Calculated properties

Crystal	Symmetry	Theory	Remark	Result
Cr4ZrSe8	P-3m1	DFT (PBEsol)	-	net magnetic moment μ 0.8 Bohr magnetons per atom
MnRhAgSn	F-43m	BLYP	-	mean atomic volume 18 Å^3/atom
ZrPt2Se5Te	Cm	rev-vdW-DF2	doubtful: the gap is so narrow that the bands may be inverted	CBM effective mass 0.51 m_0
Pb2Cd6S7Se	P3m1	TASK	-	CBM effective mass 0.37 m_0